First-principles data

Formula; System; Functional; Remark; Result
low-density amorphous InGaZnO4 (5.24 g/cm³); "O atom (bonded to 1 In, 1 Ga and 2 Zn; 3.61 Å from the defect) at interstitial H (charge -1; as a hydroxyl; nearest metals Ga at 2.5 Å, Ga at 2.7 Å, In at 2.7 Å, Ga at 3.3 Å and Zn at 3.3 Å)"; r²SCAN; "such values missed their lab check; a learned potential made the glass; metals trap two of the electrons, and in HSE06 such forms are almost never as stable as charge +1; includes a lasting rearrangement of the glass"; "quadrupole coupling C_Q of ¹⁷O 2.43 MHz; field-gradient asymmetry η 0.54"
a-In–Ga–Zn–O with cation ratio In:Ga:Zn = 5:1:6; "O atom (bonded to 1 In, 1 Ga and 1 Zn; 3.93 Å from the defect) at an O vacancy (charge +2; the missing O was bonded to 4 In; nearest metals In at 1.7 Å, In at 2.1 Å, In at 2.3 Å, In at 2.5 Å and Zn at 3.2 Å)"; HSE06 on r2SCAN geometries; "such values missed their lab check; a learned potential made the glass; includes a lasting rearrangement of the glass"; quadrupole coupling C_Q of ¹⁷O 4.41 MHz